DFT results

compound & space group & case & theory & remark & result \\
\hline
ordered Ga$_{0.5}$Al$_{0.5}$As & P1 & Mg$_\text{Al}$ center (site 1 of 3), 1 out of 6 & revTPSS & doubtful: it includes the strain energy of another functional's geometry & energy of substitution 0.73 eV \\
ordered CdS$_{0.8}$Se$_{0.2}$ & R3m & (11-20) face, t$_{film}$ = 6.3 Å & r²SCAN & - & electron affinity 3.96 eV \\
palladium ditelluride & - & (10-10) slab, around 10 angstroms thick, outermost tellurium swapped out for sulfur & GGA-PBEsol & - & N(E) within ~0.2 eV of E$_{F}$ 0.473 states/eV per atom \\
TiWO5 & Pmn21 & - & GGA-PBE & - & lattice constant a 3.798 Å; b 3.925 Å; c-axis length 12.64 Å; mass density 5.492 g/cm³; average distance from each atom to its closest neighbor 1.806 Å; smallest interatomic separation 1.688 Å \\
iron(II) tantalate & P4$_{2}$/mnm & - & r²SCAN & - & total magnetic moment per atom 0.44 μ_B/atom \\
ScGaAl2N4 & Cm & (010) surface, 6.5 Å film & GGA-PBE & - & ionization potential 5.08 eV \\
ScNbC2 & R-3m & (10-10) surface, 5.5 Å film & AM05 & - & N(E) within ~0.2 eV of E$_{F}$ 0.689 states/eV per atom \\
MgBe$_{3}$O$_{4}$ & Cm & (010) face, t$_{film}$ = 4.3 Å & PW91 & - & ionization potential 5.73 eV \\